Compound & Symmetry & Theory & Result \\
\hline
CaAu$_4$Ga$_2$Al & No. 166 & r2SCAN & electrons per atom (filled shells, Al 3p) 2.3; band centre from the Fermi level (filled shells, Al 3p) -4.74 eV \\
YbAgAuSi$_2$ & No. 119 & r2SCAN & volume 18.4 Å³ per atom \\